Simulation summary

| Crystal | Space group | System | Functional | N(E) within ~0.4 eV of E$_{F}$ [states/eV per atom] |
|---|---|---|---|---|
| Ti-Ru-Pt-Al compound TiRu$_{2}$Pt$_{2}$Al$_{3}$ | P4mm | manganese dopant on a ruthenium site (next to 4 Al, 1 Pt, 5 Ru and 4 Ti), substituted fraction x = 1/8 | HSEsol | 0.203 |